DFT results

the gas-phase reaction Al(C2H5)2(CH3O) → Al(C2H5)(CH3O) + C2H5 was studied in r2SCAN-D4//PBE0-D3(BJ) (remark: not checked against measurements), where its Δ<sub>r</sub>H(298 K) equals 287.4 kJ/mol.
Within RPBE//PBE0-D3(BJ), the gas-phase reaction Nb((CH3)3CN)(N(CH3)2)3 → Nb((CH3)3CN)(CH3NCH2)(N(CH3)2) + HN(CH3)2 (remark: not checked against measurements) is found to have a Δ<sub>r</sub>H(298 K) of 174.0 kJ/mol.
the gas-phase abstraction reaction of MoOF<sub>4</sub> with SiH<sub>3</sub> to give MoOF<sub>3</sub> and SiH<sub>3</sub>F was studied in r2SCAN-D4//ωB97X-D3(BJ) (remark: the same calculation in ωB97M-V missed its lab check on transition metals' reaction enthalpies), where its Δ<sub>r</sub>H(298 K) equals -140.2 kJ/mol.
Within CCSD(T)//PBE0-D3(BJ), the gas-phase reaction ZrH4 + HF → ZrH3F + H2 (remark: not checked against measurements) is found to have a ΔH<sub>rxn</sub> at 298 K of -239.5 kJ/mol.
Within CCSD(T)//ωB97X-D3(BJ), the insertion reaction Al(CH<sub>3</sub>)<sub>2</sub>Cl + SiF<sub>2</sub> → Al(SiF<sub>2</sub>CH<sub>3</sub>)(CH<sub>3</sub>)Cl in the gas phase is found to have a Δ<sub>r</sub>H(298 K) of -128.2 kJ/mol.
Within CCSD(T)//PBE0-D3(BJ), the gas-phase reaction TiI4 + H2O → TiI3(OH) + HI (remark: not checked against measurements) is found to have a ΔH<sub>rxn</sub> at 298 K of 11.7 kJ/mol.
the gas-phase conversion of SiH<sub>2</sub>I<sub>2</sub> to SiHClI<sub>2</sub> via protonolysis by HCl with release of H<sub>2</sub> was studied in ωB97M-V//ωB97X-D3(BJ), where its Δ<sub>r</sub>H(298 K) equals -76.4 kJ/mol, its ΔG of reaction at 100 °C and 1 bar equals -68.9 kJ/mol, its ΔG of reaction at 200 °C and 1 bar equals -67.1 kJ/mol, its ΔG of reaction at 300 °C and 1 bar equals -65.5 kJ/mol and its ΔG of reaction at 400 °C and 1 bar equals -64.1 kJ/mol.
the gas-phase reaction SiH3N(C(CH3)(NCH(CH3)2))(CH(CH3)2) → HiPr-amd + SiH2 (HiPr-amd: N,N'-diisopropylacetamidine) was studied in rev-vdW-DF2//PBE0-D3(BJ) (remark: not checked against measurements), where its Δ<sub>r</sub>H(298 K) equals 261.0 kJ/mol.
the gas-phase reaction SiH3N(C(CH3)(NCH3))(CH3) → SiH3N(C(CH3)(N))(CH3) + CH3 was studied in PBE0-D3(BJ) (remark: not checked against measurements), where its Δ<sub>r</sub>H(298 K) equals 324.3 kJ/mol and its Δ<sub>r</sub>S(298 K, 1 bar) equals 161 J/(mol K).
the gas-phase reaction Hf(N(CH3)2)3Cp → Hf(CH3NCH2)(N(CH3)2)Cp + HN(CH3)2 was studied in RPBE//PBE0-D3(BJ) (remark: not checked against measurements), where its Δ<sub>r</sub>H(298 K) equals 156.1 kJ/mol.
the gas-phase reaction AsH2(NEtMe) → AsH + HNEtMe was studied in CCSD(T)//PBE0-D3(BJ) (remark: not checked against measurements), where its ΔH<sub>rxn</sub> at 298 K equals 120.3 kJ/mol.
the gas-phase reaction Te(NHMe)2 → TeH(NHMe) + HN=CH2 was studied in CCSD(T)//PBE0-D3(BJ) (remark: not checked against measurements), where its ΔH<sub>rxn</sub> at 298 K equals 76.2 kJ/mol.
the gas-phase reaction Al(CH3CH(CH2)CH3)2Br → Al(CH3CH(CH2)CH3)Br + CH3CH(CH2)CH3 was studied in ωB97M(2)//PBE0-D3(BJ) (remark: not checked against measurements), where its Δ<sub>r</sub>H(298 K) equals 333.2 kJ/mol.
the gas-phase reaction Al(acac)3 + H2O → Al(OH)(acac)2 + Hacac (acac: acetylacetonato) was studied in r2SCAN-D4//PBE0-D3(BJ) (remark: not checked against measurements), where its ΔH<sub>rxn</sub> at 298 K equals 81.0 kJ/mol.
Within ωB97M-V//ωB97X-D3(BJ), the gas-phase ligand exchange MoO2Br2 + Zn(C2H5)2 → MoO2(C2H5)Br + Zn(C2H5)Br (remark: not checked against measurements) is found to have a Δ<sub>r</sub>H(298 K) of -66.3 kJ/mol, a ΔG of reaction at 100 °C and 1 bar of -68.5 kJ/mol, a ΔG of reaction at 200 °C and 1 bar of -69.2 kJ/mol, a ΔG of reaction at 300 °C and 1 bar of -69.9 kJ/mol and a ΔG of reaction at 400 °C and 1 bar of -70.7 kJ/mol.
Within ωB97M-V//ωB97X-D3(BJ), the gas-phase reaction CH3CH2OH + cyclo[OSiH2OSiH2] → CH3CH2OSiH2OSiH2OH (second reactant: a molecular model of a siloxane ring of two Si; surface modeled: silica) (remark: not checked against measurements) is found to have a Δ<sub>r</sub>H(298 K) of -129.8 kJ/mol, a ΔG of reaction at 100 °C and 1 bar of -77.6 kJ/mol, a ΔG of reaction at 200 °C and 1 bar of -62.5 kJ/mol, a ΔG of reaction at 300 °C and 1 bar of -47.3 kJ/mol and a ΔG of reaction at 400 °C and 1 bar of -32.2 kJ/mol.